* InAlO3 in P63/mmc, +0.75% biaxial strain in the (0001) plane: r²SCAN strain along the (0001) plane normal -0.654 %